Task: estimate the PBEsol result for cubic Na3Sb (space group Fm-3m) (-1% uniaxial strain along [001]).
Answer: lowest ω_opt(Γ) (< 0 if imaginary) 85.97 cm⁻¹